{"formula": "AlN", "sg": "P63mc", "case": "In on Al's site at the threading mixed (a+c) dislocation, Burgers vector 1/3⟨11-23⟩, line along [0001], glide plane (1-100), lowest core structure found, one defect per 10.0 Å of line", "xc": "r2SCAN", "remark": "this method missed its lab check in Si; may not be converged with the cell's size", "Eb to the dislocation (q = 0, Eb > 0 attractive) [eV]": 1.53}
{"formula": "B2 IrAl", "sg": "Pm-3m", "case": "(110) top surface, current along [001], single crystal with fully diffuse surfaces", "xc": "r²SCAN + a Boltzmann size-effect model", "remark": "not checked against measurements; its bulk resistivity comes from a calculation that missed its lab check", "resistivity of a 5 nm wide square wire at 295 K [μΩ cm]": 62.1, "resistivity of a 10 nm wide square wire at 295 K [μΩ cm]": 33.7, "resistivity of a 20 nm wide square wire at 295 K [μΩ cm]": 19.1}
{"formula": "clean SnO2(110) (rutile)", "case": "reaction Sn(HCOO)4* + 4 H* (on O) → Sn vacancy holding 4 H + Sn(HCOO)4(g) at a top Sn atom (originally bonded to 5 O), simulation cell with a 1.29 nm² cross-section parallel to the surface", "xc": "r²SCAN+rVV10", "remark": "not checked against measurements; a state may be metastable; sensitive to the slab's thickness; the last uptake includes an O atom's return to its site", "desorption energy of the volatile etch product [eV]": 3.38}
{"formula": "a-Si3N4 with 4.3 NH2/nm² and 4.3 NH/nm²", "case": "MoCl5 adsorbed on a full inhibitor layer of benzoic acid (bound by PhCOOH + NH2* → C7H5O2* + NH3; 4.3 per nm²), cell footprint 1.16 nm²", "xc": "transition-state theory on r²SCAN+rVV10", "remark": "not checked against measurements; one patch of a glass that a learned potential made; the slab has a lower form; with estimated vibrations", "Arrhenius activation energy for molecular desorption (400 °C) [eV]": 0.52, "log10 of the frequency factor for molecular desorption in s⁻¹ at 400 °C": 16.5, "common logarithm of k_des in s⁻¹ for the molecularly adsorbed species leaving intact at 250 °C": 11.5, "common logarithm of k_des in s⁻¹ for the molecularly adsorbed species leaving intact at 400 °C": 12.7}
{"formula": "InGaZnO4 (amorphous, low density, 5.24 g/cm³)", "case": "Zn atom (bonded to 4 O at 1.92 to 2.06 Å), quenched, defect-free, sample ID 2", "xc": "LAK on r²SCAN geometries", "remark": "such values missed their lab check; a learned potential made the glass", "⁶⁷Zn C_Q [MHz]": -26.2}
{"formula": "bare W(110)", "case": "HfCl4 adsorbed on a full inhibitor layer of N,N-dimethylaniline (bound by PhNMe2 → C8H10N* + ½ H2; 2.0 per nm²), 1.48 nm² cell", "xc": "r²SCAN+rVV10", "nearest-neighbour distance from the molecule's Cl to surface W [Å]": 2.82, "closest approach of the molecule's Hf to any inhibitor C atom [Å]": 2.23, "vertical distance of the precursor's Hf above the undisturbed layer's highest heavy atom [Å]": 0.9, "Bader charge of the adsorbate [e]": -0.29}
{"formula": "gaseous SF5Br⁻", "case": "doublet, anion of: bromopentafluorosulfur", "xc": "ωB97X-D3(BJ)", "Hirshfeld partial charge on sulfur [e]": 0.42, "lowest net atomic charge on F from Hirshfeld population analysis [e]": -0.21, "highest q_Hirshfeld among the F atoms [e]": -0.16, "Hirshfeld partial charge on bromine [e]": -0.42, "Hirshfeld spin population ρ_spin(S)": 0.22, "lowest Hirshfeld spin population (Nα − Nβ) on one F atom": 0.00}
{"formula": "CHCHCCH* on Rh(211)", "xc": "rev-vdW-DF2", "shortest interfacial C–Rh bond, adsorbate C to surface Rh [Å]": 2.00, "d_max(C-H) within the adsorbate [Å]": 1.12, "max. C-C bond length (adsorbate) [Å]": 1.44}
{"formula": "clean Ge(100)-p(2×2) with buckled dimers", "case": "O atom (bonded to H and C, and to Ge of the surface) of intact adsorbed MeOH, coverage = 0.78/nm2", "xc": "r²SCAN+rVV10", "bond length d(O-H) [Å]": 0.97, "bond length d(O-C) [Å]": 1.45, "r(O_ads–Ge_surf) [Å]": 2.13, "z − z(top heavy atom of the adsorbate-free surface) [Å]": 1.3}
{"formula": "atomic N adsorbed on Si(110), with one H on each top Si atom", "case": "coverage 0.80 per nm²", "xc": "HSE06-D3//r²SCAN+rVV10", "remark": "not checked against measurements; at best metastable, as a reacted form is lower in r2SCAN+rVV10; a bond of the surface opens", "energy of adsorption, negative when adsorption is favorable [eV]": -3.90, "Ead referenced to 0.5 N2 [eV]": 1.01}
{"formula": "clean Mo(110) surface", "case": "reaction Ru(tmm)(CO)3 → Ru(tmm)(CO)2* + CO* (Ru(tmm)(CO)3 = tricarbonyl(trimethylenemethane)ruthenium) at a full inhibitor layer of bis(dimethylamino)dimethylsilane (bound by SiMe2(NMe2)2 → SiC6H17N2* + ½ H2; 2.0 per nm²), less one molecule per cell,, surface cell area 1.54 nm², p = 10 Pa", "xc": "transition-state theory on optB88-vdW//r²SCAN+rVV10", "remark": "not checked against measurements; an unconfirmed saddle; the inhibitors move aside, over an unknown barrier; with estimated vibrations", "Arrhenius activation energy of the reaction from the adsorbed state at 250 °C [eV]": 0.35, "log10 k_fwd (k_fwd in s⁻¹, adsorbed reactant) at 250 °C": 9.7, "log10 of the back-reaction rate constant in s⁻¹ at 250 °C": 12.9, "log10(forward TOF / s⁻¹) at 250 °C, without the back reaction": 4.2}
{"formula": "amorphous SiO2 with 4.1 OH/nm²", "case": "band of the Si-H stretch of SiH2 bonded to two O (2 modes per cell) at the reacting site after the step O-H* + O-SiH3* → (O)2SiH2* + H2 (earlier: SiH3(NiPr2) binds at O-H and loses NiPr2 as HNiPr2), cell covering 1.5 square nanometres", "xc": "r²SCAN+rVV10", "remark": "such values missed their lab check in r2SCAN+rVV10; one small patch, and a learned potential made the glass; the product may have lower forms", "harmonic frequency ω of the band's lowest-frequency mode [cm^-1]": 2283, "maximum harmonic wavenumber among the band's modes [cm^-1]": 2293, "harmonic wavenumber for polarization perpendicular to the surface [cm^-1]": 2284, "harmonic frequency ω as probed by a surface-parallel IR field [cm^-1]": 2293}
{"formula": "Ne–Sn pair (neutral atoms, isolated)", "case": "collision treated classically, repulsive wall only, lowest state found, as a function of relative translational energy", "xc": "scalar-relativistic r²SCAN", "remark": "not checked against measurements", "momentum-transport cross section for collisions at 100 eV [Å²]": 3.45, "momentum-transport cross section for collisions at 300 eV [Å²]": 2.07, "momentum-transport cross section for collisions at 1000 eV [Å²]": 1.00, "momentum-transport cross section for collisions at 3000 eV [Å²]": 0.472}
{"formula": "Mo atom inserted into amorphous AlN", "case": "q = +4, midgap Fermi level, mean over the most stable site in each supercell", "xc": "DD-PBE0 on r²SCAN geometries", "remark": "not checked against measurements; a learned potential made the glass", "solution energy relative to an isolated Mo atom [eV]": -0.72}
{"formula": "Ir (iridium)", "sg": "Fm-3m", "case": "Pd_Ir", "xc": "r²SCAN + defect scattering theory", "remark": "spin-orbit coupling would change it", "Δρ0/c in the dilute limit [μΩ cm per at.%]": 1.55}
{"formula": "the gas-phase ion-pair formation e⁻ + BCl3(NHMe2) → BCl2(NHMe2)⁺ + Cl⁻ + e⁻", "xc": "B2GP-PLYP-D3(BJ)//ωB97X-D3(BJ)", "remark": "not checked against measurements", "0 K thermochemical threshold energy [eV]": 6.57}
{"formula": "C–Ga pair (neutral atoms, isolated)", "case": "ΔE = E_pair − ΣE_atom, lowest electronic state identified", "xc": "scalar-relativistic MP2", "remark": "not checked against measurements", "interaction energy at a separation of 0.125 Å [eV]": 8950.1, "interaction energy at a separation of 0.15 Å [eV]": 6461.4, "interaction energy at a separation of 0.2 Å [eV]": 3660.5, "interaction energy at a separation of 0.25 Å [eV]": 2270.3, "interaction energy at a separation of 0.3 Å [eV]": 1517.6, "interaction energy at a separation of 0.35 Å [eV]": 1068.7}
{"formula": "tetragonal P42/nmc HfO2 with Al substituting 6.25% of the cation sites and charge-compensating vacancies on 1.56% of the O sites", "case": "εxx = εyy = +3% referred to the polar phase's (111) plane, this phase's own lowest-energy orientation, one SQS realization, Hf30Al2O63", "xc": "r²SCAN+rVV10", "remark": "the tetragonal cell is distorted, and is tetragonal only on average", "average volume per cation [Å3]": 33.60, "half the trace of the in-plane stress tensor (tensile positive) [GPa]": 2.7}
{"formula": "amorphous In-Zn-O with In:Zn = 1:3", "case": "O atom (of those within 4 Å) whose 1s level changes most at an O vacancy (charge 0)", "xc": "HSE06 ΔSCF on r²SCAN geometries", "remark": "not checked against measurements; a learned potential made the glass; most sites may ionize in a larger cell; some sites aren't minima in HSE06; some sites include a lasting rearrangement of the glass", "O 1s ⟨ΔEb⟩ over the 3 sites with bonds to 4 Zn (zero at the mean O binding energy of the film without defects) [eV]": -0.02}
{"formula": "polar orthorhombic (Pca21) HfO2 with La on 3.12% of the cation sites, Al on 3.12% of the cation sites and compensating vacancies on 1.56% of the O sites", "case": "stress-free, one quasi-random Hf30LaAlO63 cell, uniform polarization reversal through the tetragonal structure", "xc": "r2SCAN", "remark": "the same calculation in r2SCAN+rVV10 missed its lab check; the tetragonal structure is distorted; real films switch at far lower fields", "forward-switching intrinsic Ec, from the steepest gradient of the energy–polarization path [MV/cm]": 13.2, "homogeneous-switching coercive field from the path's steepest slope, backward [MV/cm]": 8.9}
{"formula": "elementary step RhCl* → Rh* + Cl* on the (110) surface of RhAl with mixed Al/Rh termination", "xc": "harmonic transition-state theory on r²SCAN+rVV10//rev-vdW-DF2", "remark": "the same calculation in rev-vdW-DF2 missed its lab check on barriers", "log10 kf(200 °C) in s⁻¹": 11.5, "log10 kf(300 °C) in s⁻¹": 11.7, "log10 kf(400 °C) in s⁻¹": 11.8, "common logarithm of the rate constant of the back reaction in s⁻¹ per site, at 300 °C and unit coverages": 10.9}
{"formula": "monoclinic (P21/c) HfO2 with Y on 6.25% of the cation sites and Ta on 6.25% of the cation sites", "case": "clamped to the polar phase's (001) plane at +2% biaxial strain, in its own lowest orientation, one quasi-random Hf28Y2Ta2O64 cell", "xc": "LDA", "remark": "not checked against measurements", "mean static dielectric constant at fixed strain": 17.9, "static permittivity normal to the film at fixed strain, with its long axis in the film's plane and its twofold axis in the film's plane": 20.6, "average high-frequency dielectric constant ε∞": 4.99, "lowest principal low-frequency permittivity at constant strain, electronic plus ionic": 14.8, "middle principal static relative permittivity at fixed strain": 18.1, "ε_max^S (static, largest principal value)": 20.6}
{"formula": "cleavage of oxygen from surface-bound CH3O, with CH3 and O both staying adsorbed, on Al3Ti(110) terminated by aluminum", "xc": "harmonic transition-state theory on rev-vdW-DF2", "remark": "this method missed its lab check on barriers", "log10 kf(200 °C) in s⁻¹": 4.0, "log10 kf(300 °C) in s⁻¹": 5.8, "log10 kf(400 °C) in s⁻¹": 7.0, "common logarithm of the rate constant of the back reaction in s⁻¹ per site, at 300 °C and unit coverages": -4.9}
{"formula": "amorphous In-Zn-O with In:Zn = 1:1", "case": "In atom (bonded to 5 O; to 6 O without the defect; 2.73 Å from the defect) at an O vacancy (charge +2; the missing O was bonded to 3 In and 2 Zn; nearest metals In at 2.0 Å, In at 2.4 Å, Zn at 2.5 Å, Zn at 2.7 Å and In at 2.7 Å)", "xc": "LAK on r²SCAN geometries", "remark": "such values missed their lab check, which had only other elements; a learned potential made the glass", "QCC C_Q for In-115 [MHz]": -210}
{"formula": "N-site O in TiN(111)/o-phase Hf0.5Zr0.5O2/TiN(111)", "case": "electrode side of interface 1, 1.2 Å from the interface, 6 Ti neighbours, 6.3×10¹³ /cm²", "xc": "PBEsol", "remark": "one site in one model; not checked against measurements", "E^f at EF of the metal electrode, vs. O2 and N2 molecules [eV]": -1.17}
{"formula": "monoclinic ZrO2", "sg": "P21/c", "case": "Fe on Zr's site, charge -1, spin 5/2, about C1 symmetry, nucleus: O with 1 Fe at 1.97 Å and 2 Zr at 2.07 to 2.14 Å, 1.97 Å from the atom with the most spin", "xc": "r²SCAN on HSE06 geometries", "remark": "in a test radical the isotropic part was over 25% off the all-electron value", "¹⁷O isotropic hyperfine coupling constant [MHz]": -15.3, "anisotropic ¹⁷O hyperfine coupling constant b (A∥ = a + 2b) [MHz]": -2.42}
{"formula": "amorphous SiCN:H dielectric whose H atomic fraction is 39% (represented by Si36N22C28H54)", "case": "reaction Si-CH3 + NH3 → Si-NH2 + CH4 of one molecule with one Si-CH3 bond, lowest located in a site search for this bond type", "xc": "r²SCAN+rVV10", "remark": "this method missed its lab check on reaction energies; the glass is a bond-switching model", "energy change on reaction (starting from the free gas and the empty glass, by-product lost to the gas phase, negative if energetically favoured) [eV]": -1.02}
{"formula": "hydrogen interstitial at the coincident-site interface joining B20 CoSi(001) to the Ti-terminated TiN(111) face", "case": "areal solute density 1/1.15 nm⁻², commensurate 6:15 surface cells, θ = 0°, ε(TiN) = 1.5%, -2.4%", "xc": "RPBE", "remark": "the same calculation in r2SCAN missed its lab check; an idealized interface, with no sites tried inside the TiN; the interface was relaxed in a higher electronic state; the conductor would break within itself first", "Rice-Wang strengthening energy per solute atom (positive = strengthening, negative = embrittling), solute remaining on the CoSi surface [eV]": -0.08}
{"formula": "C dangling bond back-bonded to three Si atoms near the SiO2/4H-SiC(11-20) interface", "case": "4H-SiC side, 0.9 Å from interface no. 2", "xc": "TASK", "remark": "one site in one model; the same calculation in HSE06 failed its lab check", "effective correlation energy U for defect charge q = 0 [eV]": 1.80}
{"formula": "a-In–Ga–Zn–O with cation ratio In:Ga:Zn = 1:2:1", "case": "Ga atom (bonded to 4 O; to 5 O without the defect; 2.31 Å from the defect) at an O vacancy holding one H (charge -1; as H on metal; the missing O was bonded to 3 Ga; nearest metals Ga at 1.4 Å, Zn at 2.0 Å, Ga at 2.3 Å, Zn at 3.0 Å and Ga at 3.2 Å)", "xc": "HSE06 on r²SCAN geometries", "remark": "such values missed their lab check; a learned potential made the glass; metals trap two of the electrons, and in HSE06 such forms are almost never as stable as charge +1", "quadrupole interaction constant C_Q of the ⁷¹Ga nucleus [MHz]": -28.9}
{"formula": "gas-phase dissociative ionization e⁻ + OiPr → Me2CO⁺ + H + 2 e⁻", "case": "parent molecule: isopropoxyl radical", "xc": "ωB97M-V//ωB97X-D3(BJ)", "remark": "not checked against measurements", "0 K thermochemical threshold energy [eV]": 10.00}
{"formula": "gas-phase dissociation Ir(EtCp)(CO)2⁻ → Ir(EtCp)(CO)⁻ + CO", "xc": "ωB97M-V//ωB97X-D3(BJ)", "remark": "not checked against measurements", "dissociation energy at 0 K [eV]": 1.33}